Within DD-RSH-CAM, Ni on the Hf site in 1T-hafnium disulphide (P-3m1) is found to have a d_min(Ni–S), q = 0 of 2.41 Å, a Δr(Ni) from the lattice site, q = 0 of 0.17 Å, a d_min(Ni–S), q = -1 of 2.43 Å, a Δr(Ni) from the lattice site, q = -1 of 0.00 Å, a d_min(Ni–S), q = -2 of 2.53 Å and a Δr(Ni) from the lattice site, q = -2 of 0.00 Å.